Compound	Symmetry	System	Functional	Remark	Result
Mg₄TeSe₂S(114) surface	P4̄m2, No. 115	top layer Mg₂Se, then TeS, from the bulk band edges	HSE06	-	EA 3.21 eV
Ge₃N₄(112̄0) surface	P31c, No. 159	top layer Ge, then 2 N and, on the other side, top layer GeN₂, then N	r²SCAN	-	mean surface excess energy per unit area 2.41 J m⁻²; azimuthally averaged mean surface stress (tensile > 0) 0.9 N/m
InGaSb2	I-42d	neutral Ga vacancy, Ga-rich	r²SCAN+rVV10	-	unrelaxed formation energy E_f 2.87 eV
alpha-Al₂O₃	R3̄c, No. 167	C incorporated on the O sublattice neighboring Cu in an interstitial position	PBE0	C_O–Cu_i(+5) can rearrange into a lower defect; C_O–Cu_i(+5) may not be converged; C_O–Cu_i(+4) may not be converged; the host may rearrange around C_O–Cu_i(+5); a level of C_O–Cu_i may be missing	(+4/+5) charge transition level above the VBM 1.53 eV
BaRh₂Si₉	C2/c, No. 15	Sb incorporated on the Si sublattice, 4e site at (0, 0.75, 0.25), most favorable growth conditions for the defect	r²SCAN with HSE06 band edges	further charges may be stable	formation energy ΔEf with the Fermi level at the center of the bandgap 1.84 eV
CaCo2F6	P-31m	(10-11) surface, ending in F over F and Co	r²SCAN+U	-	outward shift δz of outer F atoms with respect to mid-slab -0.04 Å
PdS2O7	P21/c	O and S on each other's sites, charge: 0	r²SCAN	ends as another defect, in which an exchanged atom lies far from the site that it was given	swap energy ΔE_swap for two nearby atoms 5.24 eV
RuPS	P21/c	interstitial H, in the growth that favours it most	r²SCAN with HSE06 band edges	-	defect formation energy ΔHD,q (q = +1, EF = EV) 0.92 eV; defect formation energy ΔHD,q (q = 0, EF = EV) 1.99 eV; defect formation energy ΔHD,q (q = -1, EF = EV) 3.16 eV
AgZnPO₄	P2₁/c, No. 14	H in an interstitial position	r²SCAN with HSE06 band edges	-	ZPL energy for hole capture by the -1 charge state 2.47 eV; reorganization energy for hole capture by the q = -1 defect 0.70 eV; mean energy of the phonons coupled to hole capture by a centre of charge -1 49 meV; lower limit on the Huang–Rhys factor for hole capture by a center of charge -1 14.1; ΔEb (classical, nonradiative hole capture, q = -1) 1.13 eV; Eem (radiative h⁺ capture, initial charge -1) 1.78 eV
LaV0.25Fe0.75O3	Pnma	random alloy	r²SCAN+U	-	formation enthalpy -2.95 eV per atom
CaMoO4	I41/amd	(101) surface, ending in Ca over 2 O, from the bulk band edges	r²SCAN	-	EA 2.45 eV
Cs₂PSe₅(001) surface	P1̄, No. 2	top layer Se, then Cs	r²SCAN+rVV10	-	work function Φ 4.21 eV
defect chalcopyrite HgAl2Se4	I-4	interstitial H, in the growth that favours it most	r²SCAN with HSE06 band edges	-	formation energy ΔEf with the Fermi level at the center of the bandgap 1.03 eV
TiO₂	-	vacancy-mediated F diffusion on the O sublattice, rutile, q = +3	RPA+ on r²SCAN's orbitals	The guest and the vacancy have formal charges of one sign, so they may repel, and be kept together only by the definition; this method missed its lab check	E_mig for diffusion in three dimensions 1.32 eV
BaCa₅Te₆	C2/m, No. 12	Te vacancy, crystallographic position 8j, x/a = 0.24, y/b = 0.33, z/c = 0.74	r²SCAN+rVV10 with HSE06 band edges	further charges may be stable	ZPL energy for hole capture by the +1 charge state 1.19 eV; reorganization energy for hole capture by the q = +1 defect 0.59 eV; mean energy of the phonons coupled to hole capture by a centre of charge +1 19 meV; lower limit on the Huang–Rhys factor for hole capture by a center of charge +1 31.7; ΔEb (classical, nonradiative hole capture, q = +1) 0.15 eV; Eem (radiative h⁺ capture, initial charge +1) 0.60 eV
La₈IrSe₄S₃(011̄2) surface	R3̄m, No. 166	top layer La₄IrSe₂S, then La₄Se₂S₂	r²SCAN+rVV10	-	work function Φ 2.77 eV